When Cr3GeN (space group P-42_1m) (j: 0.35, double counting: fixed, kelvin: 600) is calculated with PBEsol+DMFT at 600 K with J = 0.35 eV and a fixed double counting, paramagnetic, the DMFT gap in the paramagnetic phase is 0.0 eV, the mass renormalisation factor within DMFT is 1.40, the γ per formula unit (DMFT) is 21.3 mJ/(mol K²), the max. long-lived local moment mz (DMFT, PM phase) is 0.30 Bohr magnetons and the highest DMFT-calculated instantaneous local moment along the quantization axis is 1.84 Bohr magnetons.
When the (111) facet of Cs2MoI6 (space group Fm-3m) is calculated with r2SCAN+rVV10, the work function Φ is 5.53 eV.
We ran r2SCAN+U on huanzalaite (magnesium tungsten oxide) (gap: HSE06, wavelength: 589, thickness: 500) and found that its computed Kane parameter Ep for the transition across the lowest direct bandgap is 1.18 eV.
We ran r²SCAN on the (11-24) surface of ZrCuGa (space group P63/mmc) and found that its work function Φ is 3.94 eV.